Crystal  Space group  System  Functional  Ionization potential [eV]
(010)-oriented triclinic Ag2Mo2O7 surface  -  O-terminated, with O and Ag beneath, from the bulk band edges  HSE06  8.05
(101)-oriented Zn2SnSiP4 surface  I-4  terminated by a half layer of Zn, with P beneath, from the bulk band edges  r²SCAN  5.17
(10-1)-oriented Ba2GeTe2S2 surface  P21/m  Ba-terminated, with Te and 2 S beneath, from the bulk band edges  r2SCAN+rVV10  4.20
(001)-oriented BiTeSe surface  C2/m  BiTe-terminated, with Se beneath, from the bulk band edges  HSE06  4.80
(110)-oriented defect chalcopyrite ZnAl2Se4 surface  -  terminated by a half layer of AlSe2, with ZnAlSe2 beneath, from the bulk band edges  r²SCAN  6.94
mercury cadmium selenide (HgCd4Se5)  R3m  (01-120) face, HgCd4Se5-terminated, with HgCd4Se5 beneath, from the bulk band edges  r2SCAN+rVV10  5.78
TlEuMo2O8  P4/nnc  (201) surface, ending in O (out of Mo2O2) over Tl (out of TlEu), O, half a plane of Mo2O2, O, O, Eu (out of TlEu), O, O, O, Mo2O (out of Mo2O2) and O, from the bulk band edges  HSE06  8.09
K2Co(CO3)2·4H2O  P21/c  (10-2) surface, ending in H over K, from the bulk band edges  HSE06  5.47